Within HISS, a Ge dangling bond (backed by three O) with Sb in place of the Ge near the interface of GeO2 on Ge(001) (3.6 Å deep in a-GeO2, measured from interface 2) (remark: one site in one model; a nearby site is lower; a lower state of another sort isn't counted; not checked against measurements) is found to have a passivation reaction energy (negative if exothermic) exchanging atoms with rhombohedral Sb and Ge (Fermi level at mid-gap of Ge) of -0.59 eV.